delta-Ni2Al3 (space group P-3m1), (10-10) surface, ending in half a plane of Al over NiAl
functional: r2SCAN
Δz of surface Al (positive away from the slab center): -0.09 angstrom

Nb2Co7 (space group Fmmm), (001) surface, ending in 2 Co over Nb
functional: r2SCAN
Δz of surface Co (positive away from the slab center): -0.06 angstrom